monoclinic AlN2Sc in C2 by DFT (PBE) => ΔE_f -1.43 eV per atom
monoclinic HfS2Te in P2_1/m, nanosheet, 1 ML by vdW-DF-cx (remark: doubtful: it includes the strain energy of another functional's geometry) => ΔE_f -1.13 eV per atom
orthorhombic NbW in Cmmm by PET-OMAD-S (machine-learned potential) => ΔE_f -0.02 eV per atom
TaSnS2Se2 in Pm by rev-vdW-DF2 => ΔE_f -0.68 eV per atom
Ba3Ge2 in P43212 by r2SCAN meta-GGA (remark: doubtful: it includes the strain energy of another functional's geometry) => ΔE_f -0.65 eV per atom
monoclinic Cl8CuFeLi4 in C2/m by DFT (PBEsol) => ΔE_f -1.34 eV per atom
monoclinic Hf3N6Ti2Zr in Pm by DFT (PBE) (remark: doubtful: it includes the strain energy of another functional's geometry) => ΔE_f -1.71 eV per atom
B3 aluminum antimonide by LAK => ΔE_f -0.25 eV per atom [measured: formation enthalpy -12.44 kcal/mol (sphalerite, 298 K, extrapolated from 800 K with constant ΔCp, solid-electrolyte emf)]